Calculated properties

| crystal | case | functional | remark | result |
|---|---|---|---|---|
| substitutional C on one Al site 5.8 Å below the Al-terminated RuAl(100) surface | optimized geometry has C off its nominal site | r2SCAN+rVV10 on rescaled rev-vdW-DF2 geometries | the same calculation in rev-vdW-DF2 missed its lab check on pure metals | substitution energy of C for Al (C referenced to gas-phase CH4 minus 2 H2, Al to solid Al) 5.26 eV |
| gas-phase reaction Co(acac)3 + NH3 → Co(NH2)(acac)2 + Hacac | acac: acetylacetonato | transition-state theory on r2SCAN-D4//PBE0-D3(BJ) | not checked against measurements; the saddle lies below the separated products; a ground state's spin is unsure; the products need a change of spin; a lower saddle may have been missed; the barrier from the reactants' complex may be much higher | log10 of the effective first-order rate constant in s⁻¹ for 100 Pa of coreactant at 200 °C -10.8; log10 of the effective first-order rate constant in s⁻¹ for 100 Pa of coreactant at 300 °C -8.3; log10 of the effective first-order rate constant in s⁻¹ for 100 Pa of coreactant at 400 °C -6.6 |
| initially bare W(110), after adsorbing 7.1 Cl per nm² | 0.85 nm² cell | r2SCAN+rVV10 | this method missed its lab check on level shifts | work function 4.45 eV; work function change upon surface modification -0.49 eV |
| H–Nb pair (neutral atoms, isolated) | lowest-energy electronic solution found, vs. two non-interacting atoms | scalar-relativistic CCSD(T) | not checked against measurements | interaction energy at a separation of 0.25 Å 542.3 eV; interaction energy at a separation of 0.3 Å 375.7 eV; interaction energy at a separation of 0.35 Å 271.7 eV; interaction energy at a separation of 0.4 Å 200.3 eV; interaction energy at a separation of 0.45 Å 148.9 eV; interaction energy at a separation of 0.5 Å 111.4 eV |
| surface reaction CH3CHCHCH* → CH3CCHCH* + H* on the Si-terminated PtSi(011) surface (axes b < a < c) | - | optB88-vdW//rev-vdW-DF2 | the same calculation in rev-vdW-DF2 missed its lab check; the barrier may be too low, as DFT didn't follow the whole path | E_TS − E_IS, with the adsorbed reactant as initial state 1.38 eV |
| a-SiO2 with 4.1 surface OH sites per nm² | band of the O-H stretch of OH bonded to Hf and Si (one mode per cell) at the reacting site before the step O-H* + (O)2HfCl2* → (O)3HfCl* + HCl (earlier: HfCl4 binds at O-H and loses Cl as HCl, then the grafted group loses Cl as HCl to another O-H), 1.5 nm² surface cell | PBEsol | one small patch, and a learned potential made the glass | mean length of the bonds involved in the stretch 0.986 Å |
| β-Si3N4(0001) with 6.0 NH2 and 6.0 NH per nm² | reaction N-Hf(NH2)(NEtMe)2* + NH3 → N-Hf(NH2)2(NEtMe)* + HNEtMe (co-reactant's ligand exchange; following N-H* + Hf(NEtMe)4 → N-Hf(NEtMe)3* + HNEtMe and then N-Hf(NEtMe)3* + NH3 → N-Hf(NH2)(NEtMe)2* + HNEtMe; the grafted Hf is bonded to one NH and one NH2 of the surface), 1.50 nm² cell | HSE06-D3(BJ)//r2SCAN+rVV10 | not checked against measurements | pre-reaction adsorption energy, negative when bound -0.60 eV; E(separated products) − E(separated reactants) 0.36 eV; reaction energy at the most stable site found, from separated reactants to separated products 0.22 eV; reaction energy excluding product desorption (separated reactants to adsorbed products) -0.13 eV; E_des of the gaseous product 0.49 eV |
| an extra Cd atom in fluorosilicate glass (SiOF) with 7% F | mean over cells' lowest sites | DD-PBE0 on r2SCAN geometries | not checked against measurements; the glass is a bond-switching model | double donor level (+2/+1) above E_v 4.74 eV; donor level (+1/0) above E_v 5.61 eV |
| bare Cu(111) surface | reaction [C6H4N3]* + Hf(NMe2)4 → NMe2* + [C6H4N3]Hf(NMe2)3* (Hf(NMe2)4 = tetrakis(dimethylamido)hafnium) at a full inhibitor layer of benzotriazole (bound by benzotriazole → C6H4N3* + ½ H2; 4.7 per nm²), less one molecule per cell,, surface cell area 1.48 nm² | r2SCAN+rVV10 | an unconfirmed saddle | shorter reacting Hf-N distance at the transition state 2.46 Å; longer of the two Hf-N distances involved in the reaction at the transition state 3.18 Å; shorter reacting N-Cu distance at the transition state 1.97 Å; longer of the two N-Cu distances involved in the reaction at the transition state 2.78 Å |
| InGaZnO4 quenched into the amorphous state at 3 K ps⁻¹ | O atom (bonded to 2 In, 1 Ga and 1 Zn; 3.28 Å from the defect) at an O vacancy (charge +2; the missing O was bonded to 2 In, 1 Ga and 1 Zn; nearest metals In at 2.4 Å, In at 2.5 Å, Zn at 2.5 Å, Ga at 2.9 Å and Ga at 3.4 Å) | r2SCAN | not checked against measurements; a learned potential made the glass; without the cell's charged background, about 0.2 eV higher per unit of positive charge; with the core hole its sign may differ | initial-state contribution to the O 1s binding energy shift from the average over O atoms in the defect-free film 0.17 eV; O 1s binding energy shift in the initial-state approximation, relative to the same atom without the defect 0.25 eV |
| CH3CO* dissociation to CH3C* + O* at the (111) surface of iridium | - | harmonic transition-state theory on rev-vdW-DF2 | this method missed its lab check on barriers | log10 of the forward rate constant in s⁻¹ at 200 °C -2.6; log10 of the forward rate constant in s⁻¹ at 300 °C 0.0; log10 of the forward rate constant in s⁻¹ at 400 °C 1.9; log10(k_rev/s⁻¹) at 300 °C, per site at unit coverages -1.4 |
| bare cubic TaN(100), distorted | reaction MoO2Cl2 → MoO2Cl* + Cl*, 1.54 nm² cell, gas at 10 Pa | transition-state theory on optB88-vdW//r2SCAN+rVV10 | r2SCAN+rVV10 missed its lab check on sticking probabilities; a higher saddle may lie on the way; a structure isn't fully relaxed; its electronic state is in doubt; the ideal slab's distortion is peculiar to this cell; the saddle may be that of another motion | Arrhenius activation energy of the reaction from the adsorbed state at 250 °C 0.91 eV; log10 of the rate constant from the adsorbed state in s⁻¹ at 250 °C 4.0; log10 of forward reaction events per site per second at 250 °C, disregarding the reverse reaction 3.8 |